Calculations on Si_{Al} in alpha-Al2O3 (total magnetic moment 1 μB for q = 0 and 0 μB for q = -1, metastable configuration at q = 0) with HISS (remark: it has rearranged away from the named sites; one charge is never the lowest (negative U); this method missed its lab check) yield a transition level above valence band (0/-1) of 6.48 eV and a transition level below conduction band (0/-1) of 2.96 eV.
Calculations on the recoil ejection of Hf(NH3) from the surface of aminated monoclinic HfO2(001), with 3.8 bridging NH2 and 3.8 bridging OH per nm², then modified (added HF: 0.9 per nm²) (E_recoil = 19.27 eV applied to Hf(NH3) as a whole along the outward surface normal, 5 Hf-O and 1 Hf-F surface bonds, Hf 2.72 Å below the topmost atom, 1.06 nm² cell, 0 K, single trajectory, desorbing fragment = kicked atoms and any ligands dragged along, minus those lost) with r2SCAN molecular dynamics (remark: may be off, as the trajectory didn't conserve energy well) yield a magnetic moment within the departing fragment's atomic spheres (at 412.73 fs) of 0.00 μB and a magnetic moment within the departing fragment's atomic spheres (at 442.15 fs) of 0.00 μB.
With hybrid DFT (HSE06), we obtain for the (Se_{Si} + Cl_{i}) complex in diamond cubic Si (charge 0, spin 1/2, about Cs symmetry, nucleus: Cl with 1 Si at 2.06 Å, part of the defect, 3.03 Å from the atom with the most spin) (remark: probably depends on the cell's size; sensitive to the k-mesh; rough, as it's sensitive to the k-mesh; the isotropic part lacks core polarization; in a test radical the isotropic part was over 25% off the all-electron value) an isotropic ³⁵Cl hyperfine coupling a of 10.2 MHz and an axial ³⁵Cl hyperfine coupling b (A∥ = a + 2b) of 1.03 MHz.
With LAK on r2SCAN geometries, we obtain for a Ga atom (bonded to 4 O; 2.49 Å from the defect) at interstitial H (charge -1; as a hydroxyl; nearest metals Zn at 2.3 Å, Ga at 2.4 Å, Ga at 2.5 Å, Zn at 2.6 Å and Ga at 3.3 Å) in a-Ga-Zn-O (cation ratio Ga:Zn = 2:1) (remark: such values missed their lab check; a learned potential made the glass; it may ionize in a larger cell; metals trap two of the electrons) a quadrupole coupling C_Q of ⁷¹Ga of 12.0 MHz.